First-principles data

Compound	Space group	Method	Remark	Result	experiment
TaNi2Os	P4/mmm, No. 123	DFT-r2SCAN	the magnetic order is undecided	largest atomic magnetic moment 0.21 μ_B; magnetisation μ0M 0.10 T; absolute DOS spin polarization at EF 43 %; energy of the lowest non-ferromagnetic order relative to the ferromagnetic state 2.8 meV per magnetic atom	-
beta-stannous tungstate	-	DFT-r2SCAN	-	computed bandgap 3.97 eV	optical gap 2.91 eV (β, powder, microcubes)
PbCuZn7Co15S32	R3m, No. 160	DFT-HSE06	-	computed bandgap 1.06 eV	-
CaLaZn(PO4)F4	C2, No. 5	DFT-r2SCAN	-	atomic volume 12.7 Å³ per atom	-